Computed values

According to LDA (VWN), YGaAlN3 (space group P3m1, #156) has a hole conductivity effective mass (directional harmonic mean) of 0.561 m0.

According to PBE, NaLaHf2Se6 (space group Amm2) has a hole conductivity effective mass (directional harmonic mean) of 0.620 m0.

At the PBE+D3(BJ)+SOC level, Al3N2P (space group Amm2, #38) (remark: doubtful) shows a hole conductivity effective mass (directional harmonic mean) of 0.477 m0.

At the WC level, Tl3AsSe3 (space group R3m) shows a hole conductivity effective mass (directional harmonic mean) of 0.291 m0.

At the RPBE level, InGaAlP3 (space group P3m1) shows a hole conductivity effective mass (directional harmonic mean) of 0.252 m0, a polycrystalline shear modulus in the Voigt-Reuss-Hill approximation of 40.29 GPa, a Hill Young's modulus EH of 100.7 GPa, an elastic stiffness constant C11 of 126.1 GPa and an elastic stiffness constant C12 of 39.22 GPa.

At the PBEsol level, Zn4GeSiO8 (space group P3m1, #156) shows a hole conductivity effective mass (directional harmonic mean) of 1.308 m0, a polycrystalline shear modulus in the Voigt-Reuss-Hill approximation of 29.68 GPa, a Hill Young's modulus EH of 82.92 GPa, an elastic stiffness constant C11 of 150.6 GPa and an elastic stiffness constant C12 of 121.5 GPa.

According to PBE, open-framework silicon (Si24) (-3.6% uniaxial deformation along [010], cell otherwise fixed) has a hole conductivity effective mass (directional harmonic mean) of 0.297 m0, a total energy per atom referenced to zero strain of 17.79 meV atom⁻¹ and a uniaxial stress (tension positive) of -7.288 GPa. When unstrained Si (phase not stated) is measured, the hole mass is 0.16 m_e (smallest effective mass).

According to PBEsol, Mg4S3Te (space group Pm, #6) (+2.25% [010] uniaxial strain) (remark: doubtful) has a hole conductivity effective mass (directional harmonic mean) of 0.739 m0.

At the r²SCAN level, MgSnGe2N4 (space group Cm, #8) (P = 5 GPa) shows a hole conductivity effective mass (directional harmonic mean) of 0.809 m0.

At the r²SCAN level, Sb2O5 (space group P21/c) (-1.6% biaxial strain in the (100) plane) shows a hole conductivity effective mass (directional harmonic mean) of 1.286 m0, a total energy per atom referenced to zero strain of 6.188 meV atom⁻¹ and a mean biaxial stress (tension positive) of -5.477 GPa.

At the WC level, corundum-type In2O3 (space group R-3c) (remark: doubtful) shows a hole conductivity effective mass (directional harmonic mean) of 3.162 m0.

At the PBEsol level, Pb4HfZrSn2O12 (space group Amm2, #38) (+1% equibiaxial strain in (100), other strain components zero) shows a hole conductivity effective mass (directional harmonic mean) of 0.649 m0, a total energy per atom referenced to zero strain of 2.753 meV atom⁻¹ and a mean biaxial stress (tension positive) of 3.067 GPa.

According to PBE+D4, antifluorite Li2Se (space group Fm-3m) has a hole conductivity effective mass (directional harmonic mean) of 0.571 m0, a polycrystalline shear modulus in the Voigt-Reuss-Hill approximation of 28.26 GPa, a Hill Young's modulus EH of 67.47 GPa, an elastic stiffness constant C11 of 70.84 GPa and an elastic stiffness constant C12 of 19.68 GPa.

At the r²SCAN level, an atomically thin sheet of SnCdBi4Te8 shows a hole conductivity effective mass (directional harmonic mean) of 0.602 m0.

At the PBEsol level, HfGeSi2O8 (space group C2) (remark: doubtful) shows a hole conductivity effective mass (directional harmonic mean) of 2.998 m0.

At the PBE+D3(BJ) level, CuGaSTe (space group I2_12_12_1, #24) ((010) biaxial strain, ε = -1.6%) (remark: doubtful: the gap is so narrow that the bands may be inverted) shows a hole conductivity effective mass (directional harmonic mean) of 0.126 m0.